DFT results

formula, system, functional, remark, result
amorphous In-Ga-Zn-O (In:Ga:Zn = 1:2:1), "Ga atom (bonded to 4 O at 1.84 to 1.92 Å), quenched structure 8, no defects", r2SCAN with semicore states, such values missed their lab check; a learned potential made the glass, ⁷¹Ga C_Q 18.6 MHz
amorphous In-Ga-Zn-O (In:Ga:Zn = 1:4:1), "Ga atom (bonded to 4 O; 3.78 Å from the defect) at an O vacancy holding one H (charge -1; as H on metal; the missing O was bonded to 1 In, 2 Ga and 1 Zn; nearest metals Zn at 2.1 Å, In at 2.2 Å, Ga at 2.2 Å, Ga at 2.8 Å and Zn at 3.1 Å)", LAK on r2SCAN geometries, "such values missed their lab check; a learned potential made the glass; it may ionize in a larger cell; metals trap two of the electrons, and in HSE06 such forms are almost never as stable as charge +1", ⁷¹Ga C_Q -5.0 MHz
amorphous Ga2O3, "Ga atom (bonded to 5 O at 1.83 to 2.17 Å), defect-free, quenched sample 8", LAK on r2SCAN geometries, "such values missed their lab check; a learned potential made the glass; the sign means little, as η is near 1", ⁷¹Ga C_Q -19.6 MHz
amorphous indium gallium oxide with an atomic In:Ga ratio of 1:2, "Ga atom (bonded to 5 O at 1.91 to 2.00 Å), quenched structure 3, no defects", LAK on r2SCAN geometries, such values missed their lab check; a learned potential made the glass, ⁷¹Ga C_Q -13.1 MHz
amorphous gallium zinc oxide with an atomic Ga:Zn ratio of 5:1, "Ga atom (bonded to 5 O; 2.55 Å from the defect) at interstitial H (charge -1; as a hydroxyl; nearest metals Ga at 2.4 Å, Ga at 2.5 Å, Ga at 2.5 Å, Ga at 2.7 Å and Ga at 2.9 Å)", LAK on r2SCAN geometries, such values missed their lab check; a learned potential made the glass; metals trap two of the electrons; includes a lasting rearrangement of the glass, ⁷¹Ga C_Q 20.6 MHz
amorphous In-Ga-Zn-O (In:Ga:Zn = 1:3:2), "Ga atom (bonded to 4 O at 1.80 to 1.90 Å), quenched structure 6, no defects", LAK on r2SCAN geometries, "such values missed their lab check; a learned potential made the glass; the sign means little, as η is near 1", ⁷¹Ga C_Q -15.6 MHz
amorphous gallium zinc oxide with an atomic Ga:Zn ratio of 2:1, "Ga atom (bonded to 4 O at 1.82 to 1.92 Å) (the lower in coupling of 2 such), quenched structure 7, no defects", LAK on r2SCAN geometries, such values missed their lab check; a learned potential made the glass, ⁷¹Ga C_Q -14.9 MHz
a-InGaZnO4 (cooling rate 270 K/ps), "Ga atom (with a share of the trapped electrons; neighbours O at 1.86, 1.86 and 1.87 Å; nearest metal Zn at 2.53 Å; 1.71 Å from the defect) at an O vacancy with one H 2.1 Å away (charge -1; as H on metal; the missing O was bonded to 1 Ga and 3 Zn; the metals nearest to the vacant site are Ga at 1.7 Å, Zn at 1.8 Å, Zn at 2.0 Å, Zn at 2.6 Å and Zn at 2.7 Å)", r²SCAN, "such values missed their lab check; a learned potential made the glass; it may ionize in a larger cell; metals trap two of the electrons, and in HSE06 such forms are almost never as stable as charge +1; includes a lasting rearrangement of the glass; the sign means little, as η is near 1", ⁷¹Ga C_Q 6.4 MHz; electric field gradient asymmetry parameter 0.98
amorphous In-Ga-Zn-O (In:Ga:Zn = 3:2:1), "Ga atom (bonded to 4 O at 1.87 to 1.93 Å), quenched structure 4, no defects", r2SCAN with semicore states, such values missed their lab check; a learned potential made the glass, ⁷¹Ga C_Q 12.9 MHz
amorphous gallium zinc oxide with an atomic Ga:Zn ratio of 1:1, "Ga atom (bonded to 4 O; 3.34 Å from the defect) at an O vacancy (charge 0; the missing O was bonded to 2 Ga and 1 Zn; nearest metals Zn at 1.5 Å, Ga at 1.6 Å, Ga at 2.5 Å, Zn at 3.0 Å and Ga at 3.3 Å)", HSE06 on r2SCAN geometries, such values missed their lab check; a learned potential made the glass, ⁷¹Ga C_Q -11.3 MHz
amorphous indium gallium oxide with an atomic In:Ga ratio of 1:5, "Ga atom (bonded to 6 O; to 5 O without the defect; 2.57 Å from the defect) at interstitial H (charge -1; as a hydroxyl; nearest metals Ga at 2.6 Å, In at 2.7 Å, Ga at 2.8 Å, Ga at 3.1 Å and Ga at 3.2 Å)", LAK on r2SCAN geometries, "such values missed their lab check; a learned potential made the glass; metals trap two of the electrons, and in HSE06 such forms are almost never as stable as charge +1; includes a lasting rearrangement of the glass", ⁷¹Ga C_Q 4.1 MHz
amorphous In-Ga oxide (In:Ga = 1:1), "Ga atom (bonded to 4 O; 3.97 Å from the defect) at an O vacancy with one H 2.4 Å away (charge -1; as H on metal; the missing O was bonded to 1 In and 2 Ga; the metals nearest to the vacant site are Ga at 1.3 Å, In at 1.9 Å, Ga at 2.2 Å, Ga at 3.6 Å and In at 3.6 Å)", r²SCAN, "such values missed their lab check; a learned potential made the glass; metals trap two of the electrons, and in HSE06 such forms are almost never as stable as charge +1", ⁷¹Ga C_Q -8.0 MHz; electric field gradient asymmetry parameter 0.43